According to r2SCAN on HSE06 geometries, a gallium–gallium defect pair (Ga$_{Mg}$–Ga$_{Mg}$) in rock-salt MgO (charge -1, spin 1/2, about C2h symmetry, nucleus: Ga with 5 O at 2.13 to 2.44 Å, part of the defect and with the most spin, mean of 2 alike) (remark: this charge is never the stable one) has a quadrupole coupling eQVzz/h of ⁶⁹Ga of 7.65 MHz and a net spin on the atom (in its Voronoi cell) of 0.258 electrons. According to r2SCAN meta-GGA, tetragonal Pt$_{2}$Si (space group #139) has a Bader charge of Si (on the site beside 8 Pt) of 1.61 e. According to r2SCAN meta-GGA, an H atom (neighbours In at 1.78 Å (which has 4 O), Zn at 1.80 Å (3 O); nearest O at 2.48 and 2.57 Å) at an O vacancy holding one H (charge -1; as H on metal; the missing O was bonded to 2 In and 1 Ga; nearest metals In at 1.9 Å, Ga at 1.9 Å, In at 2.4 Å, Zn at 2.6 Å and Zn at 3.3 Å) in amorphous mixed oxide of indium, gallium and zinc in the atomic proportions 2:1:3 (remark: such values missed their lab check, which had only other elements; a learned potential made the glass; it may ionize in a larger cell; metals trap two of the electrons, and in HSE06 such forms are almost never as stable as charge +1) has a quadrupole coupling C_Q of ²H of 0.068 MHz and a field-gradient asymmetry η of 0.21. At the optB88-vdW//rev-vdW-DF2 level, the CH$_{3}$ adsorbate on the IrAl(110) slab with mixed Al–Ir termination and a pre-existing Al adlayer of 9.8 atoms/nm² (cell cross-section 1.02 nm^2) (remark: the same calculation in rev-vdW-DF2 missed its lab check on clean surfaces; the search may have missed a lower arrangement of the layer) shows an adsorption energy (negative if bound) of -2.90 eV and a change in adsorption energy from the clean surface (positive if weaker) of -0.91 eV. At the TASK level, N replacing O near the interface of SiO$_{2}$ on the polar GaN surfaces (a-SiO$_{2}$/GaN(0001) Ga-face, interface 1, 1.3 Å into the a-SiO$_{2}$, site bonded to 1 Ga and 1 Si) (remark: one site in one model; includes a wider rearrangement of the stack; not converged with the cell's size; the same calculation in HSE06 missed its lab check) shows an effective correlation energy U (charge +2) of -1.33 eV. According to r2SCAN with HSE06 band edges, interstitial H in MgZn3Se4 (space group P-43m) (an ordered alloy, with the pure elements as reservoirs) (remark: a lower state may be missing; not checked against measurements) has a formation energy with Fermi level in mid gap of 1.17 eV and a most stable charge with Fermi level in mid gap of 1 e. At the transition-state theory on r2SCAN+rVV10 with PBEsol's prefactor level, a single B adatom on Pd(111) (remark: this method missed its lab check on barriers; the slab's magnetism may be an artefact) shows a rate per path of hopping in the easiest direction (25 °C) of 2.8e+06 s⁻¹, a rate per path of hopping in the easiest direction (100 °C) of 6e+07 s⁻¹, a rate per path of hopping in the easiest direction (250 °C) of 2e+09 s⁻¹ and a rate per path of hopping in the easiest direction (400 °C) of 1.4e+10 s⁻¹. According to r2SCAN meta-GGA, a Si vacancy with added H near the interface of nitrided SiO2 on 4H-SiC(11-20) (Δz = 2.2 Å into 4H-SiC from interface 1) (remark: one site in one model; not checked against measurements) has a binding energy (positive if bound) relative to a free H atom (charge -2 before and after) of 4.30 eV. At the DD-RSH-CAM level, hafnium-site cerium in monoclinic HfO$_{2}$ (space group #14) shows a distance from the Ce atom to its nearest neighbour, O (charge 0) of 2.13 Å, a displacement of the Ce atom from the lattice site (charge 0) of 0.05 Å, a distance from the Ce atom to its nearest neighbour, O (charge -1) of 2.21 Å and a displacement of the Ce atom from the lattice site (charge -1) of 0.10 Å. According to BEEF-vdW on rescaled rev-vdW-DF2 geometries, N-adlayer-covered stepped Ru(10-15) (N at a coverage of 4.9 × 10¹⁸ atoms m⁻²) (remark: the same calculation in rev-vdW-DF2 missed its lab check on pure metals) has a mean adsorption energy per N atom (N taken from gaseous NH3 minus 3/2 H2, negative if exothermic) of 0.08 eV. At the HSE06 hybrid DFT level, a hydrogen–boron defect pair (H$_{i}$–B$_{Si}$) in hafnon (HfO$_{4}$Si) (charge +1, spin 1/2, about C1 symmetry, nucleus: O with 1 B at 1.41 Å and 2 Hf at 2.17 to 2.28 Å, 2.44 Å from the atom with the most spin) shows a principal ¹⁷O hyperfine value (smallest in size) of 4.72 MHz, a principal ¹⁷O hyperfine value (middle in size) of 4.89 MHz, a principal ¹⁷O hyperfine value (largest in size) of -32.5 MHz and a core-polarization part of the isotropic ¹⁷O hyperfine coupling of 10.2 MHz. At the transition-state theory on RPBE//r2SCAN+rVV10 level, the reaction In-O-H* + TiCl4 → In-O-TiCl3* + HCl (next cycle's ligand exchange; following O-H* + InMe3 → O-InMe2* + CH4 and then O-InMe2* + H2O → O-InMe(OH)* + CH4 and then O-InMe(OH)* + H2O → O-In(OH)2* + CH4; the grafted In is bonded to one O and one OH of the surface) on α-cristobalite SiO$_{2}$(101) surface with 4.9 single silanol groups/nm² (slab area 1.63 nm² per cell) (remark: r2SCAN+rVV10 missed its lab check on barriers; a lower path may exist; other bonds change too; the starting surface has a lower form) shows a log10 of the rate of crossing the barrier in s⁻¹ (from the gas at 1 Torr, per free site, 300 °C) of -1.5, a log10 of the rate of crossing the barrier in s⁻¹ (from the gas at 1 Torr, per free site, 400 °C) of -1.1, a log10 of the rate constant of crossing the barrier in s⁻¹ (from the adsorbed state, 100 °C) of 4.9, a log10 of the rate constant of crossing the barrier in s⁻¹ (from the adsorbed state, 200 °C) of 6.7, a log10 of the rate constant of crossing the barrier in s⁻¹ (from the adsorbed state, 300 °C) of 7.8 and a log10 of the rate constant of crossing the barrier in s⁻¹ (from the adsorbed state, 400 °C) of 8.6.